AcCoC₂ (space group Amm2) by DFT-r2SCAN → density 8.79 g/cm³, energy above competing phases 32 meV/atom, cohesive energy 6.03 eV/atom, states at Fermi level 0.32 per eV per atom
InGaTe2 (space group I4/mcm) by DFT-PBEsol → density 6.41 g/cm³, energy above competing phases 35 meV/atom, states at Fermi level 0.10 per eV per atom
ZrTiSi2 (space group Pmn21) by DFT-r2SCAN → density 5.00 g/cm³, energy above competing phases 20 meV/atom, cohesive energy 5.79 eV/atom, states at Fermi level 0.24 per eV per atom
rock-salt scandium monoantimonide (space group Fm3̄m) by r2SCAN+rVV10 → density 5.50 g/cm³, cohesive energy 4.64 eV/atom, states at Fermi level 0.146 per eV per atom; vs measured: cohesive energy 774 kJ/mol (heats of formation)
Lu₅Te₇ (space group C2/m) by DFT-r2SCAN → density 8.02 g/cm³, cohesive energy 4.59 eV/atom, states at Fermi level 0.253 per eV per atom
BaNpO3 (space group Pm-3m) by DFT-r2SCAN → density 8.05 g/cm³, energy above competing phases 44 meV/atom, cohesive energy 6.37 eV/atom
Zn₃TeS₂ (space group I4̄m2) by r2SCAN+rVV10 → density 4.86 g/cm³, energy above competing phases 56 meV/atom, cohesive energy 3.04 eV/atom
CaTi2SnO6 (space group Pmn21) by DFT-PBEsol → density 4.97 g/cm³, energy above competing phases 65 meV/atom
CuPtTe4 (space group P2/m) by r2SCAN+rVV10 → density 8.77 g/cm³, energy above competing phases 20 meV/atom, cohesive energy 3.59 eV/atom, states at Fermi level 0.49 per eV per atom
Nb2Te3 (space group C2/m) by DFT-r2SCAN → density 6.97 g/cm³, energy above competing phases 28 meV/atom, cohesive energy 4.46 eV/atom, states at Fermi level 0.41 per eV per atom
Ca₂Mg₃Al (space group P6₃/mmc) by r2SCAN+rVV10 → density 1.93 g/cm³, energy above competing phases 12 meV/atom, cohesive energy 2.45 eV/atom, states at Fermi level 0.44 per eV per atom
Fe₅Ga₃Ge₂ (space group C2/m) by DFT-r2SCAN → density 8.02 g/cm³, energy above competing phases 167 meV/atom, cohesive energy 3.89 eV/atom, states at Fermi level 0.48 per eV per atom